Simulation summary

Within rev-vdW-DF2, trigonal GeBi4Te7 (P-3m1) (pressure: 1 GPa) is found to have a hole mass (harmonic mean over directions) of 0.062 m_e.
Within DFT (PBEsol), Cs2PdI2F4 (C2/m) (+0.5% uniaxial strain along [010]) is found to have a hole mass (harmonic mean over directions) of 0.251 m_e.
Within DFT (PBE), monoclinic Ta2NbVO10 (Pm) (-1% (100) biaxial strain) (remark: doubtful) is found to have a hole mass (harmonic mean over directions) of 3.413 m_e.
LiGaMo2O8 (P-1) (-2.4% biaxial strain in the (010) plane) was studied in r2SCAN+SOC, where its hole mass (harmonic mean over directions) equals 5.322 m_e.